- VFeP (P63/mmc): PET-OMat-S (machine-learned potential) shear modulus (Hill average) 30.81 GPa, Young's modulus (Hill average) 88.35 GPa, elastic constant C11 321.7 GPa, elastic constant C12 233.8 GPa, elastic constant C13 166.0 GPa, elastic constant C33 266.6 GPa
- In2S2Se (Immm): PET-MAD-S 1.6 (machine-learned potential) (remark: without LO-TO splitting) highest zone-center phonon frequency 317 cm-1
- Cs<sub>2</sub>GeCl<sub>4</sub>Br<sub>2</sub> (I4/mmm): RS-DDH computed band gap 4.5 eV
- GeSiO<sub>4</sub> (Cmmm): rMS-RPBEl computed band gap 3.4 eV
- GaAl<sub>2</sub>N<sub>3</sub> (P6<sub>3</sub>mc), at 12 GPa: PBEsol volume 10 Å³/atom
- stannite-type CZGeS, +0.8% [001] uniaxial strain: HISS computed band gap 2.4 eV; vs observed: unstrained Cu2ZnGeS4 (stannite, I-42m): band gap 2.25 eV (300 K, direct)
- Na<sub>4</sub>LiInO<sub>4</sub> (C2): r2SCAN+D3(BJ)-ATM computed band gap 1.4 eV
- h-TiAl<sub>2</sub>, (100)-plane biaxial strain: -3%, cell clamped out of plane: r2SCAN lowest optical phonon at the zone centre (negative if imaginary) 235.8 cm⁻¹
- indium gallium aluminum antimonide InGaAl2Sb4 (P3m1, #156): r2SCAN (remark: doubtful: the gap is so narrow that the bands may be inverted) hole mass (harmonic mean over directions) 0.122 m_e
- ZrScPd4Zn6 (I4mm): N12 volume 15 Å³/atom
- molybdenum mononitride (P6<sub>3</sub>/mmc), biaxial ε<sub>∥</sub> = +1.2%, (10-10) plane: PET-OMAD-S (machine-learned potential) (remark: without LO-TO splitting) highest zone-center phonon frequency 611 cm-1
- InCu4Sn (F-43m): HSEsol bulk modulus 110 GPa
- YRhC2 (Amm2), +2% uniaxial strain along [010], other dimensions held: r2SCAN lowest optical phonon at the zone centre (negative if imaginary) 144.2 cm⁻¹
- Co<sub>2</sub>Fe<sub>3</sub> (C2/m), biaxial ε<sub>∥</sub> = +2.4%, (001) plane: PBEsol volume 11 Å³/atom
- ZrTi2CuN (P4/mmm): HSE06 elastic constant C33 381.5 GPa, elastic constant C44 85.93 GPa, Poisson's ratio (Hill average) 0.248, longitudinal speed of sound in a polycrystal 7.241 km/s, transverse speed of sound in a polycrystal 4.190 km/s, elastic Debye temperature 567.3 K
- Mg<sub>5</sub>Se<sub>2</sub>Te<sub>3</sub> (R3m): PBEsol+D3(BJ) computed smallest direct gap 1.694 eV